Within DFT-r2SCAN, the (110) KAt surface (Fm-3m) (thickness t = 12.7 Å) is found to have an ionization energy of 5.29 eV.
Within DFT-r2SCAN, indium on the platinum site in fct CoPt (12.5% In doping) is found to have a DOS near EF (about ±0.4 eV) of 0.822 states/eV per atom, an electron spin polarization in an energy window around EF of -66.00 %, a total spin magnetic moment of the cell of 18.46 μ_B and a largest atomic spin magnetic moment of 2.101 μ_B.
A thin (100)-oriented layer of PdAu4In (film thickness ~9 Å, plane indexed on the ordered lattice) was studied in DFT-r2SCAN, where its WF equals 5.00 eV.
Within HISS, the (110) surface of ThIrBi (F-43m) (7.2 Å film) (remark: doubtful: the k-points may have missed a band edge, or a crossing of bands) is found to have a theoretical energy gap of 0.18 eV.